Computed values

formula & space group & case & theory & calculated E_g^dir [eV] \\
\hline
intermetallic TaRuBi & F-43m, No. 216 & constrained to the TaRuSb lattice & HSE06 & 2.029 \\
BaScSe2F & P4/mmm, No. 123 & constrained to the BaScS2F lattice & r²SCAN0+SOC & 2.749 \\
KAg2PO4 & I-42m, No. 121 & - & LDA & 1.588 \\
Ba2La4SO7 & R3m, No. 160 & (0001) plane strained biaxially by +1.5% & DD-RSH-CAM & 5.697 \\